First-principles data

| Formula | Case | Theory | Remark | Result |
|---|---|---|---|---|
| bare a-HfO<sub>2</sub> | reaction Ru(dmbd)(CO)3 → RuC9H10O3* (in which its C bonds to the surface's O; Ru(dmbd)(CO)3 = tricarbonyl(2,3-dimethylbutadiene)ruthenium), supercell area of 1.19 nm² | optB88-vdW//r²SCAN+rVV10 | r2SCAN+rVV10 missed its lab check on barriers; one patch of a glass that a learned potential made | E<sub>a</sub> from the adsorbed state 0.58 eV; E<sub>TS</sub> relative to the separated reactants -0.72 eV |
| a-SiO<sub>2</sub> (4.1 OH/nm²) | reaction O-[C3H9Si]* + Ni(dmap)2 → O-Ni(dmap)* + [C3H9Si]dmap (Ni(dmap)2 = bis(1-dimethylamino-2-propoxo)nickel) at a full inhibitor layer of (dimethylamino)trimethylsilane (bound by SiMe3(NMe2) + H* → SiC3H9* + C2H7N; 2.8 per nm²), supercell area of 1.45 nm² | rev-vdW-DF2//r²SCAN+rVV10 | not checked against measurements; a higher saddle may lie on the way; crowded by its periodic images; one patch of a glass that a learned potential made; the slab has a lower form | E<sub>a</sub> from the adsorbed state 2.94 eV |
| Si(100)-(2×1), with one NH2 and one H on each dimer, and every NH2 on the same side of the row | reaction N-H* + HfCl4 → N-HfCl3* + HCl, 1.18 nm² cell | r²SCAN+rVV10 | this method missed its lab check on barriers | E<sub>a</sub> from the adsorbed state 1.20 eV; E<sub>TS</sub> relative to the separated reactants -0.63 eV |
| bare TiN(100) | reaction C6H5S* + H2 → PhSH + H* at a full inhibitor layer of benzenethiol (bound by PhSH → C6H5S* + ½ H2; 2.8 per nm²), 1.78 nm² cell | RPBE//r²SCAN+rVV10 | r2SCAN+rVV10 missed its lab check on layers' densities and losses | E<sub>a</sub> from the adsorbed state 0.85 eV; E<sub>TS</sub> relative to the separated reactants 0.93 eV; ΔE, separated reactants → adsorbed products 0.88 eV |
| clean W(110) | reaction C4H9S* → C4H9* + S* at a full inhibitor layer of butanethiol (bound by BuSH → C4H9S* + ½ H2; 6.1 per nm²), supercell area of 1.48 nm² | optB88-vdW//r²SCAN+rVV10 | r2SCAN+rVV10 missed its lab check on layers' densities and losses | activation energy (E<sub>act</sub>) 0.48 eV |
| β-Si3N4(0001) with 6.0 OH and 6.0 NH per nm², carrying the product of O-H* + MoCp2H2 → O-MoH(C5H5)2* + H2 | reaction MoH(C5H5)2* + H2 → MoH2(C5H5)2* + H* (with that H on an atom that held the fragment, and then MoC10H12 leaves to the gas), supercell area of 1.50 nm² | HSE06-D3(BJ)//r²SCAN+rVV10 | not checked against measurements; the slab has a lower form | E<sub>a</sub> from the adsorbed state 1.40 eV; E<sub>TS</sub> relative to the separated reactants 1.31 eV; ΔE, separated reactants → adsorbed products -0.49 eV; ΔE<sub>rxn</sub> (separated reactants → separated products) 0.52 eV; desorption energy E<sub>des</sub> of the gas-phase product 1.01 eV |
| ruthenium (0001) surface with an ordered (2×2) oxygen adlayer in hcp hollows at 1/4 monolayer coverage | reaction HfCp(NMe2)3 → Hf(NMe2)3* + C5H5* (HfCp(NMe2)3 = (cyclopentadienyl)tris(dimethylamido)hafnium), supercell area of 1.01 nm² | optB88-vdW//r²SCAN+rVV10 | r2SCAN+rVV10 missed its lab check on barriers; crowded by its periodic images; from a constrained structure, not a true saddle; the adsorbed molecule has a nearly broken bond | E<sub>a</sub> from the adsorbed state 0.70 eV |
| a-Al<sub>2</sub>O<sub>3</sub> (7.2 OH/nm²) | reaction O-H* + MoO2(acac)2 → O-MoO2(acac)* + Hacac (MoO2(acac)2 = bis(acetylacetonato)dioxomolybdenum) at a full inhibitor layer of (dimethylamino)trimethylsilane (bound by SiMe3(NMe2) + H* → SiC3H9* + C2H7N; 2.7 per nm²), less one molecule per cell,, supercell area of 1.11 nm² | rev-vdW-DF2//r²SCAN+rVV10 | not checked against measurements; crowded by its periodic images; one patch of a glass that a learned potential made; the slab has a lower form | E<sub>a</sub> from the adsorbed state 0.92 eV |
| Ge(100)-(2×1):H with one H per dimer atom | reaction Ge-H* + MoO2Cl2 → Ge-Cl* + MoHO2Cl, supercell area of 1.28 nm² | r²SCAN+rVV10 | this method missed its lab check on barriers | E<sub>a</sub> from the adsorbed state 0.89 eV; E<sub>TS</sub> relative to the separated reactants 0.41 eV |
| clean Cu(111) | reaction CoCp(CO)2 → C7H4CoO2* + H* (by C-H scission; CoCp(CO)2 = dicarbonyl(cyclopentadienyl)cobalt), supercell area of 0.88 nm² | RPBE//r²SCAN+rVV10 | r2SCAN+rVV10 missed its lab check on barriers; a structure isn't fully relaxed | E<sub>a</sub> from the adsorbed state 1.55 eV |
| hydroxylated ZrO<sub>2</sub>(-111) in the monoclinic phase, with 4.5 bridging OH/nm² | reaction Ru(acac)2(CO)2 → Ru(acac)(CO)2* + acac* (Ru(acac)2(CO)2 = bis(acetylacetonato)dicarbonylruthenium), supercell area of 1.33 nm² | optB88-vdW//r²SCAN+rVV10 | r2SCAN+rVV10 missed its lab check on barriers; a higher saddle may lie on the way; crowded by its periodic images; includes a rearrangement of the surface; the adsorbed molecule has a nearly broken bond | E<sub>a</sub> from the adsorbed state 1.39 eV |
| hydroxylated rutile SnO<sub>2</sub>(110) (4.7 terminal and 4.7 bridging OH per nm²) | reaction O-H* + Ru(tmm)(CO)3 → O-Ru(CO)3(tmm·H)* (Ru(tmm)(CO)3 = tricarbonyl(trimethylenemethane)ruthenium), supercell area of 1.29 nm² | rev-vdW-DF2//r²SCAN+rVV10 | r2SCAN+rVV10 missed its lab check on barriers; a lower path may exist; other bonds change too; sensitive to the slab's thickness | E<sub>a</sub> from the adsorbed state 1.17 eV; E<sub>TS</sub> relative to the separated reactants 0.73 eV |